Simulation summary

We ran r2SCAN on the Σ29 (423)[11-2] symmetric tilt grain boundary in fcc Ag (remark: this method missed its lab check) and found that its GB energy is 0.535 J m⁻² and its interfacial excess volume per unit area is 0.34 Å. When the Σ9 (110)/(-7-78)[1-10] asymmetric tilt grain boundary in bcc Mo is calculated with r2SCAN (remark: this method missed its lab check), the GB energy is 2.262 J m⁻² and the interfacial excess volume per unit area is 0.27 Å. When the Σ55 (756)[11-2] symmetric tilt grain boundary in fcc Cu is calculated with PBEsol (remark: the same calculation in r2SCAN missed its lab check), the GB energy is 0.767 J m⁻². We ran PBEsol on a Σ9 [1$\bar{1}$0] (11 11 $\bar{1}$)//($\bar{1}$$\bar{1}$1) asymmetrical tilt boundary in FCC Rh (remark: the same calculation in r2SCAN missed its lab check) and found that its GB energy is 1.459 J m⁻². When the (10-19)[1-210] symmetric tilt grain boundary in hcp Ru is calculated with RPBE (remark: the same calculation in r2SCAN missed its lab check), the GB energy is 1.644 J m⁻². When the Σ53 (6-41)[11-2] symmetric tilt grain boundary in CsCl-type RuAl is calculated with RPBE (remark: not checked against measurements), the GB energy is 1.561 J m⁻². When the FCC Al symmetric tilt grain boundary (Σ33, rotation axis [11$\bar{2}$], GB plane (714)) is calculated with PBEsol (remark: the same calculation in r2SCAN missed its lab check), the GB energy is 0.565 J m⁻². We ran PBEsol on Ir (fcc) Σ=3 asymmetric tilt boundary, GB planes (33$\bar{1}$)/(1 1 13), rotation axis [1$\bar{1}$0] (remark: the same calculation in r2SCAN missed its lab check) and found that its GB energy is 1.416 J m⁻². When the Σ3 (11-1)/(-1-15)[1-10] asymmetric tilt grain boundary in fluorite NiSi2 is calculated with r2SCAN (remark: not checked against measurements), the GB energy is 0.594 J m⁻² and the interfacial excess volume per unit area is 0.10 Å. When the asymmetric 83° grain boundary (0 1 -3)/(-5 6 7) in D022 Al3Ti is calculated with r2SCAN (remark: not checked against measurements), the GB energy is 1.38 J m⁻². We ran PBEsol on the asymmetric 48.9° grain boundary (1 -4 0)/(-10 -2 7) (Σ51) in CsCl-type NiAl (remark: not checked against measurements) and found that its GB energy is 1.18 J m⁻². When the Σ43 (556)[1-10] symmetric tilt grain boundary in bcc Ta is calculated with PBEsol (remark: the same calculation in r2SCAN missed its lab check; a lower structure may exist; may depend on the cell's size), the GB energy is 1.422 J m⁻². We ran HSE06 on the Σ21 (4-21)[11-2] symmetric tilt grain boundary in rock-salt MgO (remark: not checked against measurements) and found that its GB energy is 2.268 J m⁻². When the asymmetric 33.6° grain boundary (-2 -13 5)/(-3 -3 2) (Σ33) in fcc Au is calculated with PBEsol (remark: not checked against measurements), the GB energy is 0.6 J m⁻². We ran r2SCAN on the Σ29 (730)[001] symmetric tilt grain boundary in bcc W (remark: this method missed its lab check) and found that its GB energy is 2.956 J m⁻² and its interfacial excess volume per unit area is 0.32 Å. We ran r2SCAN on the Σ5 (001) twist grain boundary in diamond-cubic Si (remark: not checked against measurements) and found that its GB energy is 0.833 J m⁻² and its grain boundary excess volume per unit area is -0.20 Å. When the (30-31)[1-210] symmetric tilt grain boundary in AlB2-type TiB2 is calculated with r2SCAN (remark: not checked against measurements), the GB energy is 2.889 J m⁻² and the interfacial excess volume per unit area is 0.11 Å. We ran RPBE on the Σ59 (7-13)[11-2] symmetric tilt grain boundary in CsCl-type RhAl (remark: not checked against measurements) and found that its GB energy is 1.451 J m⁻².